Calculated properties

Ni3Ru3Sc2C2 in P-4m2, biaxially strained by +1% in the (001) plane
functional: DFT-PBE
perpendicular strain ε_⊥ along the (001) normal: -0.772 %

Al4Ba in I4/mmm, biaxially strained by +1.5% in the (001) plane
functional: DFT (r2SCAN)
perpendicular strain ε_⊥ along the (001) normal: -0.850 %